Relaxed structures from a DFT study of the gas-phase ligand exchange Mo(CH2CHCH2)Cp(CO)2 + AlI3 → MoCpI(CO)2 + Al(CH2CHCH2)I2

They can include metastable forms and fragments. Learned potentials proposed many of the starting structures.

The reactants' complex (1 Al, 10 C, 10 H, 3 I, 1 Mo and 2 O atoms, singlet), relaxed in ωB97X-D3(BJ):
27
pbc="F F F"
Mo -0.232 -0.274 0.422
C -1.367 1.736 0.56
H -1.719 2.026 -0.433
H -2.091 1.844 1.372
C 0.009 1.874 0.864
H 0.334 1.994 1.902
C 0.968 1.625 -0.149
H 2.028 1.604 0.121
H 0.762 1.962 -1.168
C -0.853 -1.793 2.098
H -1.897 -2.035 2.297
C -0.09 -0.794 2.754
H -0.452 -0.121 3.531
C 1.224 -0.816 2.208
H 2.048 -0.163 2.497
C 1.282 -1.839 1.222
H 2.159 -2.121 0.641
C -0.009 -2.442 1.143
H -0.288 -3.278 0.504
C -2.027 -0.521 -0.386
O -3.059 -0.691 -0.848
C 0.306 -0.421 -1.344
O 0.684 -0.57 -2.479
Al 0.597 0.536 -4.018
I 2.7 1.83 -3.856
I 0.421 -1.041 -5.897
I -1.437 1.89 -3.556

An intermediate (1 Al, 10 C, 10 H, 3 I, 1 Mo and 2 O atoms, singlet), relaxed in ωB97X-D3(BJ):
27
pbc="F F F"
Mo 0.339 -0.425 -0.528
C -1.588 -0.03 0.871
H -2.269 -0.53 0.179
H -1.417 -0.524 1.833
C -1.541 1.354 0.826
H -1.925 1.843 -0.076
C -1.127 2.238 1.903
H -1.651 3.204 1.854
H -1.237 1.779 2.897
C 1.602 -2.234 -1.053
H 2.686 -2.184 -1.157
C 0.897 -2.647 0.12
H 1.346 -2.904 1.078
C -0.483 -2.633 -0.167
H -1.278 -2.884 0.534
C -0.66 -2.207 -1.52
H -1.609 -2.141 -2.05
C 0.64 -1.991 -2.084
H 0.858 -1.739 -3.12
C 1.836 0.62 -1.306
O 2.725 1.112 -1.831
C -0.573 0.74 -1.828
O -1.085 1.353 -2.655
Al 0.795 2.738 1.817
I 1.344 4.027 -0.224
I 1.752 0.324 1.763
I 1.625 3.742 3.925
